PbCdSeTe (R3m), neutral Pb vacancy, under +3% of biaxial strain in the (0001) plane (on the ordered crystal's own axes), 28-atom cell, from the pure elements | LDA | formation enthalpy 1.57 eV
SnGe3 (Cm) | LDA | V/N 24.6 Å³/atom
intermetallic K2BiPb3 (R-3m) | PET-OMat-S (machine-learned potential) | Voigt–Reuss–Hill shear modulus 8.29 GPa | E_Hill 22.50 GPa | Γ-point frequency of the computational cell's topmost phonon branch 117.1 1/cm | ΔH_mix relative to KBi2 (Fd-3m) and KPb2 (Fd-3m) -27.38 meV/atom | VRH Poisson's ratio 0.356 | polycrystalline longitudinal sound velocity 2.336 km/s
4H-silicon carbide (P63mc), In-for-Si substitution (site 1 of 2), under +1% of biaxial strain in the (0001) plane, 1 in 16 | PBEsol | substitutional energy 4.15 eV
intermetallic RuIr5 (C2/m), (010) slab, 12.1 Å film | PET-OMat-S (machine-learned potential) | surface energy γ 2.86 J/m^2
ordered Sn0.5Ge1.5Pb (I-4m2), neutral Ge-on-Sn antisite defect, 30-atom cell, from the pure elements | LDA (remark: doubtful: it includes the strain energy of another functional's geometry) | formation enthalpy 0.21 eV
ordered Ga0.5Al0.5Sb (R3m), (11-20) slab, 8.8 Å film | r²SCAN | computed band gap 0.94 eV
scandium aluminate (R3c), neutral Al vacancy, 40-atom cell | r²SCAN | computed largest spacing between adjacent energy levels near the Fermi level 4.494 eV | computed energy gap between occupied and unoccupied states 0.247 eV